The reaction SiMe3* → SiMe2* + Me* (further dissociation; following SiMe3(NMe2) → SiMe3* + NMe2*; the grafted Si is bonded to three Ru of the surface) on bare Ru(0001) (1.01 nm² cell) was studied in transition-state theory on rev-vdW-DF2//r2SCAN+rVV10 (remark: not checked against measurements), where its log10(k/s⁻¹) at 100 °C equals 10.2, its log10(k/s⁻¹) at 200 °C equals 10.7, its log10(k/s⁻¹) at 300 °C equals 11.0 and its log10(k/s⁻¹) at 400 °C equals 11.3.